Relaxed structures from a DFT study of interstitial O near the interface of Al2O3 on Al0.25Ga0.75N(0001)

They can include metastable forms and reference structures, such as a clean host or a free molecule. Learned potentials proposed many of the starting structures, and made any amorphous part.

A periodic cell (Al71Ga56H4N75O80, charge +2, net moment 2 μB), relaxed in r2SCAN:
286
Lattice="11.4785 0 0 -0.4415 11.47 0 -0.3357 -0.4538 23.5157" pbc="T T T"
N 3.499 0.883 0.019
N 8.79 2.336 0.032
N 5.557 3.174 0.045
N 7.835 5.492 0.048
N 2.526 3.997 0.118
N 10.94 4.79 0.099
N 0.807 10.078 0.056
N 0.38 1.663 0.184
N 4.709 6.289 0.205
N 6.921 8.591 0.183
N 6.537 0.171 0.321
Ga 7.38 3.653 0.319
N 1.734 7.075 0.272
N 10.037 7.822 0.325
N 3.95 9.328 0.25
N 9.128 10.898 0.315
Al 5.171 1.462 0.721
Ga 2.196 2.176 0.708
Ga 10.505 2.991 0.681
Ga 2.566 10.617 0.743
Al 8.299 0.695 0.825
Ga 4.312 4.473 0.757
Ga 1.211 5.254 0.782
Ga 9.557 5.982 0.789
Ga 6.527 6.762 0.765
Al 3.481 7.577 0.836
Ga 0.353 8.343 0.834
Al 5.661 9.837 0.848
Ga 10.968 11.322 0.786
Ga 8.668 9.074 0.882
N 7.778 3.406 2.308
N 8.267 0.614 2.749
N 5.164 1.417 2.691
N 2.179 2.171 2.698
N 10.615 2.95 2.684
N 4.214 4.537 2.731
N 1.188 5.323 2.748
N 6.467 6.895 2.736
N 3.376 7.575 2.731
N 5.638 9.938 2.742
N 2.544 10.668 2.715
N 10.956 11.361 2.742
N 9.58 6.013 2.766
N 0.386 8.308 2.784
N 8.718 9.064 2.811
N 7.028 4.08 3.074
Al 6.495 0.206 3.341
Al 3.43 0.91 3.34
Ga 0.435 1.661 3.35
Ga 8.983 2.26 3.295
Ga 2.464 3.998 3.343
Ga 3.855 9.372 3.344
Ga 5.334 3.18 3.436
Ga 10.926 4.756 3.379
Ga 4.716 6.314 3.364
Al 1.667 7.052 3.372
Ga 10.086 7.813 3.378
Ga 6.922 8.656 3.408
Ga 0.813 10.104 3.392
Ga 9.199 10.826 3.382
Ga 7.83 5.812 3.481
N 6.515 0.21 5.243
N 3.391 0.899 5.259
N 0.291 1.72 5.307
O 8.814 2.492 5.266
N 5.583 3.21 5.346
N 2.51 3.982 5.3
N 10.893 4.705 5.338
N 4.783 6.325 5.323
N 1.649 7.038 5.273
N 10.029 7.845 5.332
N 3.829 9.398 5.299
N 0.816 10.13 5.34
N 9.17 10.847 5.34
N 7.809 5.606 5.385
N 6.976 8.589 5.361
Ga 7.314 3.826 5.93
Ga 4.259 4.545 5.938
Ga 3.407 7.595 5.93
Al 8.73 9.081 5.947
Ga 5.608 9.874 5.933
Al 2.536 10.633 5.939
Ga -0.085 -0.085 5.979
Ga 8.25 0.572 5.976
Ga 5.142 1.413 5.957
Ga 2.087 2.196 5.964
Al 10.539 2.974 5.969
Ga 1.202 5.267 5.967
Ga 9.624 6.053 5.972
Al 6.491 6.857 5.961
Ga 0.343 8.334 5.951
N 10.478 2.906 7.846
N 7.437 3.702 7.84
N 6.517 6.824 7.827
N 8.746 9.107 7.834
N 2.558 10.614 7.832
N -0.065 -0.046 7.925
N 8.28 0.72 7.88
N 5.147 1.447 7.882
N 2.044 2.234 7.929
N 4.253 4.509 7.857
N 1.237 5.23 7.931
N 9.615 6.023 7.891
N 3.42 7.633 7.874
N 0.339 8.322 7.892
N 5.577 9.889 7.871
Ga 4.74 6.316 8.448
Ga 6.485 0.197 8.537
Ga 3.376 0.923 8.54
Al 8.741 2.458 8.48
Ga 5.611 3.241 8.459
Al 2.556 3.975 8.505
Ga 10.9 4.728 8.534
Ga 7.833 5.542 8.489
Ga 1.668 7.061 8.527
Ga 10.055 7.808 8.537
Ga 6.956 8.635 8.472
Al 3.845 9.386 8.491
Ga 9.199 10.883 8.528
Al 0.322 1.689 8.561
Ga 0.803 10.097 8.557
N 8.77 2.473 10.348
N 5.602 3.277 10.381
N 2.647 3.982 10.402
N 7.805 5.538 10.423
N 4.758 6.286 10.353
N 6.933 8.705 10.392
N 3.85 9.421 10.379
N 6.459 0.211 10.481
N 3.358 0.895 10.495
N 0.294 1.687 10.498
N 10.872 4.697 10.488
N 1.686 7.035 10.49
N 10.055 7.767 10.47
N 0.842 10.05 10.512
N 9.205 10.89 10.46
Ga 7.401 3.721 10.939
Ga 1.232 5.206 10.91
Ga 5.116 1.52 11.048
Al 4.377 4.567 11.003
Ga 6.495 6.868 10.98
Ga 3.486 7.606 10.999
Ga 8.74 9.113 11.029
Al 5.589 9.911 11.013
Ga 8.275 0.692 11.088
Ga 2.074 2.234 11.089
Al 10.453 2.933 11.065
Al 2.546 10.602 11.129
Ga -0.066 -0.179 11.208
Ga 9.536 6.014 11.19
Ga 0.334 8.262 11.168
H 8.319 0.703 12.618
O 1.17 4.994 12.73
O 6.6 7.342 12.739
O 5.335 9.907 12.745
O 7.339 3.361 12.758
O 4.752 4.769 12.753
O 3.871 7.478 12.794
O 9.066 8.959 12.84
O 4.73 2.03 12.853
O 10.404 2.977 12.88
O 2.586 10.781 12.916
O 1.862 2.425 12.998
O 9.004 6.102 13.009
O -0.25 10.729 13.001
O 0.235 7.874 13.056
Al 5.691 3.39 13.636
Al 8.158 7.641 13.575
Al 0.508 3.574 13.687
Al 5.322 8.291 13.714
Al 8.761 2.841 13.764
Al 3.992 6.028 13.816
Al 0.844 6.376 13.797
Al 4.162 10.735 13.846
Al 3.313 2.169 13.996
Al 10.576 9.186 13.969
Al 1.142 11.155 14.197
O 8.697 1.273 14.637
O -0.355 5.338 14.6
O 2.409 6.166 14.667
O 5.551 0.401 14.819
O 4.143 3.549 14.836
Al 9.342 5.693 14.796
O 6.967 8.559 14.767
O 5.106 6.769 14.929
O 4.24 9.303 14.874
O 3.103 0.684 14.996
O 9.613 7.59 14.985
O 0.441 0.795 15.079
O 6.694 2.909 15.085
O 9.039 3.943 15.064
O 0.754 9.643 15.122
O 9.478 10.183 15.137
Al 10.169 0.435 15.279
Al 7.049 1.084 15.444
O 0.868 3.348 15.416
O 7.535 5.85 15.514
Al 7.999 9.544 15.86
Al 6.516 7.226 16.017
Al 7.505 4.138 16.176
Al -0.108 4.735 16.338
Al 4.519 0.752 16.354
Al 2.358 6.348 16.435
O 7.267 11.013 16.425
Al 0.553 1.924 16.562
Al 4.346 3.866 16.576
Al 4.036 9.027 16.563
O 2.523 8.095 16.748
O 10.313 1.261 16.811
O 9.754 5.688 16.82
Al 1.003 9.113 16.773
O 0.742 6.135 16.893
Al 9.658 7.47 16.896
O 6.148 1.349 17.044
O 7.996 8.16 16.987
O 3.809 2.269 17.111
O 5.928 4.434 17.204
O 5.32 7.948 17.228
O 3.269 5.109 17.301
O 10.824 8.765 17.294
O 3.961 10.662 17.303
O -0.214 3.404 17.558
O 8.482 3.705 17.672
Al 7.153 0.297 17.941
O 1.522 1.336 18.015
Al 9.602 2.388 17.956
O 1.588 9.807 18.362
Al 9.087 5.254 18.545
O 8.471 1.117 18.673
Al 3.222 2.216 18.771
O 9.736 7.115 18.87
Al 5.072 7.58 18.943
Al 5.884 4.554 19.009
Al 10.283 9.187 18.962
Al 1.529 -0.095 19.104
O 5.904 10.71 19.101
O 2.101 3.589 19.221
Al 2.925 5.217 19.236
O 8.689 10.009 19.188
Al 4.089 10.569 19.211
O -0.618 10.903 19.159
Al 0.275 3.349 19.336
O 4.65 5.917 19.31
O 3.754 8.73 19.28
O 1.695 6.558 19.361
Al 9.858 0.362 19.515
O 3.403 0.526 19.477
O 10.546 2.054 19.49
O 4.79 3.19 19.499
O 10.642 4.835 19.515
O 7.516 5.138 19.549
Al 1.957 8.362 19.518
Al -0.167 6.573 19.685
Al 7.114 9.597 19.709
O 6.5 8.004 19.807
O 0.132 8.428 19.948
O 1.582 -0.349 21.023
O 9.319 0.483 21.243
O 0.539 3.504 21.225
O 3.041 5.032 21.177
O 3.993 10.534 21.202
O 6.723 2.034 21.252
Al 5.198 2.858 21.322
O 2.053 8.578 21.346
O 3.409 2.202 21.428
O 8.927 3.773 21.439
O 5.789 4.67 21.421
Al 7.585 5.059 21.44
Al 3.186 0.373 21.534
O 10.836 6.29 21.46
O 7.237 9.671 21.488
Al 8.393 2.005 21.644
O 8.021 6.838 21.598
O 4.826 7.552 21.605
O 10.03 9.175 21.618
Al 0.478 9.502 21.61
Al 2.233 3.548 21.739
Al 10.59 4.471 21.67
Al 6.624 7.99 21.739
Al 4.465 5.809 21.839
Al 3.675 8.919 21.89
Al 9.634 7.446 22.005
Al 8.76 10.372 22.002
H 0.055 1.173 22.677
H 6.211 -0.298 22.809
H 1.367 6.647 22.765

A periodic cell (Al71Ga56H4N75O80, charge +2, net moment 2 μB), relaxed in r2SCAN:
286
Lattice="11.4785 0 0 -0.4415 11.47 0 -0.3357 -0.4538 23.5157" pbc="T T T"
N 3.477 0.874 0.003
N 5.547 3.156 0.009
N 8.733 2.37 0.12
N 2.525 3.99 0.113
N 10.954 4.784 0.081
N 7.836 5.48 0.1
N 0.796 10.082 0.051
N 0.352 1.674 0.187
N 4.701 6.282 0.186
N 6.918 8.59 0.176
N 3.942 9.319 0.246
N 6.527 0.151 0.301
N 1.731 7.072 0.27
N 10.041 7.842 0.308
N 9.113 10.902 0.317
Ga 7.323 3.662 0.565
Al 5.155 1.438 0.694
Ga 2.179 2.171 0.7
Ga 10.48 3.003 0.7
Ga 4.314 4.458 0.738
Ga 9.6 6.001 0.745
Ga 6.512 6.773 0.733
Ga 2.558 10.612 0.736
Al 8.277 0.69 0.837
Ga 1.219 5.246 0.779
Al 3.48 7.566 0.828
Ga 0.355 8.347 0.829
Al 5.655 9.825 0.843
Ga 10.955 11.328 0.782
Ga 8.663 9.078 0.88
N 7.358 3.62 2.576
N 8.235 0.656 2.746
N 5.149 1.366 2.65
N 2.142 2.165 2.689
N 10.506 2.969 2.701
N 4.313 4.486 2.718
N 1.229 5.297 2.749
N 9.621 6.01 2.727
N 6.518 6.791 2.722
N 3.398 7.548 2.728
N 5.655 9.88 2.739
N 2.542 10.656 2.707
N 10.943 11.368 2.736
N 0.39 8.299 2.779
N 8.72 9.077 2.81
Ga 7.822 5.425 2.979
Ga 8.733 2.443 3.182
Al 6.483 0.173 3.312
Al 3.422 0.916 3.312
Ga 0.366 1.688 3.334
Ga 5.601 3.158 3.266
Ga 2.541 3.97 3.321
Ga 4.75 6.276 3.34
Ga 3.859 9.358 3.329
Ga 10.945 4.752 3.36
Al 1.679 7.04 3.357
Ga 10.071 7.805 3.358
Ga 6.95 8.578 3.394
Ga 0.805 10.109 3.374
Ga 9.172 10.872 3.365
N 7.798 4.972 4.918
N 6.514 0.218 5.226
N 3.374 0.89 5.237
N 5.588 3.152 5.244
N 0.294 1.736 5.299
O 8.823 2.389 5.311
N 2.553 3.978 5.284
N 10.915 4.712 5.34
N 4.809 6.329 5.313
N 1.661 7.037 5.265
N 10.092 7.909 5.32
N 3.829 9.396 5.292
N 0.829 10.154 5.327
N 9.188 10.841 5.328
N 6.972 8.664 5.357
N 7.944 6.038 5.589
Ga 5.11 1.395 5.909
Ga 2.091 2.197 5.942
Ga 4.32 4.516 5.893
Ga 3.408 7.592 5.918
Ga 0.395 8.378 5.941
Al 8.748 9.099 5.937
Ga 5.594 9.921 5.919
Al 2.541 10.638 5.925
Ga -0.078 -0.071 5.964
Ga 8.267 0.538 5.959
Al 10.532 2.968 5.961
Ga 7.298 3.448 5.972
Ga 1.256 5.252 5.952
Ga 9.871 6.165 6.04
Al 6.391 7.035 6.018
N 10.488 2.911 7.847
N 7.449 3.694 7.839
N 4.276 4.505 7.827
N 8.756 9.109 7.83
N 2.568 10.618 7.823
N -0.057 -0.041 7.917
N 8.284 0.718 7.875
N 5.153 1.457 7.85
N 2.054 2.237 7.916
N 1.256 5.231 7.922
N 9.659 6.036 7.921
N 6.505 6.854 7.855
N 3.428 7.634 7.867
N 0.355 8.331 7.887
N 5.58 9.899 7.864
Ga 6.487 0.208 8.528
Ga 3.385 0.928 8.527
Al 8.762 2.447 8.492
Ga 5.607 3.241 8.467
Al 2.575 3.974 8.489
Ga 10.93 4.716 8.549
Ga 7.846 5.556 8.455
Ga 4.732 6.308 8.454
Ga 1.677 7.064 8.525
Ga 6.967 8.667 8.488
Al 3.851 9.389 8.485
Ga 9.21 10.89 8.526
Al 0.335 1.692 8.555
Ga 10.075 7.837 8.56
Ga 0.816 10.108 8.555
N 8.779 2.474 10.354
N 5.61 3.281 10.38
N 2.659 3.985 10.391
N 7.816 5.542 10.397
N 4.762 6.285 10.355
N 6.941 8.717 10.401
N 3.857 9.423 10.374
N 6.461 0.218 10.473
N 3.368 0.899 10.486
N 0.303 1.69 10.493
N 10.885 4.697 10.496
N 1.693 7.039 10.487
N 10.065 7.778 10.482
N 0.851 10.055 10.508
N 9.214 10.895 10.457
Ga 7.41 3.728 10.936
Ga 1.247 5.209 10.912
Al 4.383 4.568 11.009
Ga 6.504 6.871 10.972
Ga 3.493 7.61 10.999
Ga 8.747 9.123 11.041
Al 5.592 9.918 11.015
Ga 8.278 0.691 11.088
Ga 5.121 1.523 11.051
Ga 2.084 2.237 11.086
Al 10.463 2.932 11.072
Al 2.554 10.607 11.126
Ga -0.057 -0.176 11.207
Ga 9.543 6.017 11.188
Ga 0.347 8.269 11.177
H 8.313 0.69 12.617
O 1.183 4.997 12.731
O 6.606 7.343 12.732
O 5.337 9.913 12.745
O 7.341 3.367 12.755
O 4.754 4.771 12.756
O 3.876 7.482 12.792
O 9.069 8.961 12.847
O 4.732 2.034 12.851
O 10.408 2.975 12.883
O 2.59 10.783 12.912
O 1.868 2.43 12.993
O 9.006 6.101 13.005
O -0.245 10.726 12.996
O 0.241 7.874 13.058
Al 5.694 3.392 13.641
Al 8.161 7.639 13.578
Al 0.511 3.579 13.689
Al 5.328 8.294 13.715
Al 8.759 2.844 13.766
Al 3.995 6.032 13.816
Al 0.848 6.376 13.802
Al 4.162 10.737 13.85
Al 3.315 2.171 13.998
Al 10.579 9.186 13.976
Al 1.143 11.156 14.197
O 8.694 1.269 14.627
O -0.354 5.331 14.591
O 2.415 6.169 14.666
O 5.549 0.406 14.82
O 4.148 3.547 14.841
Al 9.344 5.692 14.8
O 6.97 8.559 14.765
O 5.111 6.773 14.925
O 4.244 9.304 14.875
O 3.103 0.684 14.994
O 9.615 7.588 14.986
O 0.442 0.799 15.07
O 6.7 2.91 15.084
O 9.039 3.943 15.065
O 0.749 9.643 15.121
O 9.479 10.186 15.137
Al 10.17 0.439 15.273
Al 7.05 1.082 15.445
O 0.878 3.35 15.415
O 7.534 5.849 15.514
Al 8 9.545 15.861
Al 6.518 7.227 16.02
Al 7.504 4.137 16.182
Al -0.107 4.737 16.337
Al 4.518 0.756 16.36
Al 2.359 6.354 16.434
O 7.264 11.013 16.424
Al 0.555 1.927 16.561
Al 4.346 3.867 16.584
Al 4.036 9.029 16.565
O 2.521 8.101 16.744
O 10.311 1.277 16.794
O 9.754 5.683 16.817
Al 0.996 9.111 16.774
O 0.738 6.148 16.875
Al 9.656 7.466 16.906
O 6.149 1.35 17.044
O 7.994 8.16 16.986
O 3.81 2.27 17.122
O 5.929 4.431 17.215
O 5.316 7.943 17.228
O 3.27 5.117 17.301
O 10.813 8.769 17.298
O 3.957 10.662 17.301
O -0.21 3.41 17.556
O 8.483 3.703 17.672
Al 7.153 0.297 17.943
O 1.515 1.335 18.008
Al 9.602 2.384 17.957
O 1.575 9.807 18.361
Al 9.082 5.246 18.554
O 8.477 1.112 18.665
Al 3.247 2.224 18.795
O 9.728 7.101 18.867
Al 5.068 7.575 18.945
Al 5.886 4.541 19.029
Al 10.28 9.208 18.964
Al 1.521 -0.089 19.099
O 5.899 10.704 19.095
O 2.104 3.59 19.213
Al 2.92 5.217 19.238
O 8.684 10.014 19.205
Al 4.085 10.567 19.212
O -0.63 10.919 19.166
Al 0.282 3.342 19.331
O 4.649 5.912 19.322
O 3.747 8.726 19.273
O 1.686 6.559 19.353
Al 9.847 0.381 19.548
O 3.397 0.521 19.472
O 10.549 2.056 19.486
O 4.789 3.185 19.517
O 10.637 4.826 19.524
Al 1.948 8.363 19.516
O 7.519 5.123 19.564
Al -0.175 6.571 19.686
Al 7.107 9.595 19.709
O 6.501 7.998 19.803
O 0.119 8.428 19.946
O 1.573 -0.352 21.015
O 6.705 1.984 21.224
O 0.54 3.494 21.217
O 3.029 5.032 21.172
O 3.984 10.527 21.195
O 9.299 0.511 21.28
O 2.043 8.576 21.343
O 3.394 2.194 21.417
Al 5.207 2.838 21.373
O 5.79 4.662 21.431
Al 3.174 0.369 21.526
O 8.917 3.76 21.466
Al 7.579 5.036 21.468
O 10.827 6.288 21.457
O 7.229 9.666 21.488
O 8.012 6.822 21.611
O 4.822 7.551 21.596
O 10.018 9.187 21.611
Al 0.469 9.506 21.607
Al 8.339 2.017 21.722
Al 2.231 3.542 21.734
Al 10.588 4.459 21.652
Al 6.62 7.983 21.732
Al 4.46 5.804 21.819
Al 3.667 8.914 21.887
Al 9.627 7.453 21.989
Al 8.745 10.38 22.005
H 0.015 1.197 22.679
H 6.216 -0.329 22.79
H 1.364 6.641 22.764

A periodic cell (Al71Ga56H4N75O80, charge +1, net moment 1 μB), relaxed in r2SCAN:
286
Lattice="11.4785 0 0 -0.4415 11.47 0 -0.3357 -0.4538 23.5157" pbc="T T T"
N 3.482 0.887 0.011
N 5.562 3.176 0.036
N 7.853 5.56 -0.002
N 2.53 4 0.128
N 10.942 4.791 0.113
N 0.801 10.097 0.054
N 0.345 1.691 0.211
N 8.706 2.407 0.158
N 4.713 6.286 0.205
N 6.921 8.62 0.171
N 6.53 0.173 0.319
N 1.735 7.077 0.274
N 10.048 7.863 0.305
N 3.945 9.327 0.252
N 9.117 10.928 0.319
Ga 7.331 3.777 0.526
Al 5.16 1.457 0.715
Ga 2.179 2.179 0.716
Ga 10.459 3.012 0.747
Ga 2.562 10.62 0.747
Ga 4.325 4.463 0.771
Ga 1.215 5.252 0.797
Ga 9.58 6.024 0.776
Ga 6.533 6.796 0.754
Al 3.486 7.57 0.841
Ga 0.361 8.358 0.835
Ga 10.958 11.338 0.797
Al 8.28 0.71 0.866
Ga 8.669 9.096 0.882
Al 5.657 9.846 0.851
N 7.489 4.211 2.442
N 5.116 1.334 2.663
N 2.154 2.163 2.703
N 10.504 2.951 2.733
N 4.326 4.471 2.744
N 9.692 6.081 2.739
N 6.482 6.913 2.715
N 3.396 7.543 2.733
N 5.637 9.92 2.743
N 2.539 10.644 2.713
N 8.26 0.582 2.761
N 1.227 5.293 2.757
N 0.421 8.316 2.78
N 8.732 9.064 2.806
N 10.955 11.363 2.75
Al 6.486 0.185 3.342
Al 3.405 0.886 3.338
Ga 2.528 3.978 3.347
Ga 3.859 9.351 3.342
Ga 0.392 1.679 3.359
Ga 8.874 2.242 3.415
Ga 5.423 3.053 3.45
Ga 10.938 4.752 3.385
Ga 7.906 5.817 3.356
Ga 4.759 6.281 3.357
Al 1.683 7.037 3.372
Ga 10.123 7.842 3.382
Ga 6.933 8.652 3.407
Ga 0.816 10.106 3.397
Ga 9.197 10.824 3.389
N 7.337 3.317 3.469
N 6.522 0.199 5.249
N 3.386 0.869 5.259
N 0.319 1.701 5.317
N 2.504 3.972 5.301
N 10.892 4.679 5.343
N 7.817 5.622 5.279
N 4.787 6.31 5.315
N 1.654 7.024 5.273
N 10.044 7.835 5.334
N 3.833 9.382 5.298
N 0.821 10.112 5.345
N 9.184 10.814 5.347
O 8.92 2.337 5.401
N 5.499 3.178 5.379
N 6.983 8.586 5.359
Ga 7.321 3.792 5.706
Ga 4.251 4.53 5.937
Ga 9.609 6.032 5.937
Al 6.51 6.835 5.919
Ga 3.418 7.577 5.921
Al 8.74 9.062 5.944
Ga 5.614 9.864 5.929
Al 2.539 10.613 5.939
Ga -0.078 -0.101 5.98
Ga 8.268 0.542 5.998
Ga 5.133 1.386 5.967
Ga 2.104 2.179 5.96
Al 10.569 2.94 5.995
Ga 1.199 5.252 5.961
Ga 0.35 8.318 5.953
N 7.448 3.686 7.734
N 6.528 6.806 7.796
N 8.754 9.09 7.834
N 2.562 10.598 7.836
N -0.058 -0.06 7.93
N 8.284 0.689 7.904
N 5.152 1.422 7.893
N 2.056 2.22 7.933
N 10.504 2.894 7.869
N 4.254 4.503 7.861
N 1.244 5.218 7.93
N 9.618 6.007 7.866
N 3.427 7.621 7.87
N 0.345 8.307 7.896
N 5.582 9.871 7.871
Al 8.737 2.455 8.438
Ga 5.642 3.235 8.404
Ga 7.833 5.499 8.436
Ga 4.754 6.304 8.429
Ga 6.493 0.178 8.54
Ga 3.384 0.91 8.541
Al 2.564 3.963 8.501
Ga 10.905 4.719 8.523
Ga 1.677 7.046 8.52
Ga 10.057 7.785 8.523
Ga 6.963 8.611 8.454
Al 3.851 9.371 8.486
Ga 9.206 10.867 8.53
Al 0.333 1.676 8.566
Ga 0.809 10.082 8.556
N 8.771 2.47 10.321
N 5.612 3.269 10.349
N 4.768 6.281 10.339
N 2.651 3.973 10.402
N 7.811 5.525 10.391
N 6.939 8.693 10.381
N 3.856 9.411 10.379
N 6.464 0.2 10.488
N 3.363 0.885 10.5
N 0.3 1.676 10.503
N 10.876 4.692 10.483
N 1.693 7.025 10.488
N 10.06 7.754 10.462
N 0.849 10.039 10.515
N 9.214 10.879 10.463
Ga 7.404 3.712 10.916
Ga 1.236 5.197 10.903
Ga 5.123 1.519 11.033
Al 10.452 2.926 11.047
Al 4.389 4.558 10.979
Ga 6.507 6.854 10.962
Ga 3.495 7.593 10.989
Ga 8.745 9.101 11.017
Al 5.597 9.898 11.006
Ga 8.284 0.692 11.069
Ga 2.08 2.226 11.086
Al 2.552 10.592 11.13
Ga -0.06 -0.188 11.205
Ga 9.534 6.001 11.174
Ga 0.338 8.25 11.16
H 8.345 0.729 12.6
O 7.341 3.362 12.745
O 4.754 4.764 12.736
O 1.17 4.991 12.727
O 6.604 7.33 12.726
O 5.345 9.891 12.741
O 4.732 2.034 12.845
O 3.874 7.467 12.788
O 9.069 8.955 12.833
O 10.403 2.974 12.869
O 2.595 10.777 12.921
O 1.865 2.423 12.997
O 9.006 6.098 13.002
O -0.244 10.725 13
O 0.237 7.873 13.054
Al 5.695 3.393 13.623
Al 8.16 7.636 13.564
Al 0.507 3.569 13.678
Al 5.325 8.274 13.705
Al 8.761 2.841 13.75
Al 3.991 6.014 13.808
Al 0.843 6.373 13.792
Al 4.175 10.72 13.837
Al 3.318 2.176 13.991
Al 10.576 9.186 13.962
Al 1.144 11.159 14.198
O 8.69 1.273 14.63
O -0.359 5.34 14.595
O 2.409 6.167 14.662
O 5.544 0.398 14.813
O 4.142 3.563 14.833
Al 9.339 5.693 14.794
O 6.967 8.551 14.758
O 5.108 6.757 14.921
O 4.246 9.293 14.871
O 3.094 0.702 15.002
O 9.61 7.591 14.984
O 0.437 0.8 15.069
O 6.687 2.912 15.08
O 9.032 3.942 15.055
O 0.753 9.648 15.125
O 9.474 10.186 15.128
Al 10.166 0.44 15.271
Al 7.043 1.085 15.436
O 0.866 3.352 15.408
O 7.533 5.847 15.515
Al 7.997 9.542 15.851
Al 6.514 7.224 16.014
Al 7.502 4.136 16.177
Al -0.11 4.74 16.334
Al 4.51 0.758 16.351
Al 2.356 6.356 16.429
O 7.263 11.011 16.418
Al 0.554 1.929 16.556
Al 4.349 3.876 16.578
Al 4.032 9.031 16.561
O 2.517 8.103 16.744
O 10.311 1.278 16.794
O 9.752 5.688 16.815
Al 0.994 9.117 16.776
O 0.738 6.147 16.881
Al 9.655 7.472 16.902
O 6.146 1.349 17.034
O 7.991 8.163 16.983
O 3.813 2.278 17.117
O 5.93 4.434 17.218
O 5.313 7.946 17.221
O 3.268 5.12 17.297
O 10.81 8.78 17.298
O 3.95 10.666 17.296
O -0.209 3.412 17.554
O 8.484 3.706 17.668
Al 7.156 0.304 17.935
O 1.52 1.335 18
Al 9.607 2.39 17.954
O 1.571 9.814 18.365
Al 9.082 5.254 18.549
O 8.478 1.118 18.662
Al 3.243 2.232 18.787
O 9.729 7.115 18.862
Al 5.064 7.585 18.941
Al 5.886 4.553 19.035
Al 10.276 9.212 18.969
Al 1.519 -0.081 19.102
O 5.894 10.721 19.09
O 2.101 3.596 19.213
Al 2.923 5.224 19.241
O 8.68 10.028 19.205
Al 4.081 10.576 19.211
O -0.633 10.927 19.175
Al 0.277 3.362 19.336
O 4.647 5.922 19.309
O 3.742 8.735 19.268
O 1.687 6.564 19.36
O 3.398 0.533 19.473
O 10.554 2.065 19.485
O 4.786 3.192 19.512
O 10.639 4.84 19.509
Al 1.945 8.369 19.521
Al 9.846 0.394 19.556
O 7.523 5.14 19.56
Al -0.178 6.575 19.688
Al 7.102 9.618 19.713
O 6.486 8.027 19.803
O 0.118 8.432 19.949
O 1.577 -0.337 21.018
O 6.701 1.989 21.232
O 0.542 3.519 21.226
O 3.038 5.039 21.177
O 3.982 10.534 21.196
O 9.296 0.536 21.291
O 2.043 8.59 21.345
O 3.401 2.207 21.428
Al 5.208 2.853 21.366
O 5.791 4.672 21.412
Al 3.179 0.38 21.537
O 8.919 3.77 21.465
Al 7.589 5.082 21.474
O 10.821 6.29 21.459
O 7.225 9.698 21.487
O 8.025 6.879 21.567
O 4.821 7.556 21.602
O 10.022 9.213 21.609
Al 0.47 9.523 21.615
Al 8.331 2.038 21.747
Al 10.584 4.465 21.691
Al 6.621 8.011 21.737
Al 2.234 3.555 21.753
Al 4.467 5.809 21.843
Al 3.667 8.921 21.896
Al 9.633 7.475 21.991
Al 8.744 10.401 22.013
H 0.001 1.221 22.704
H 6.227 -0.294 22.808
H 1.367 6.642 22.768
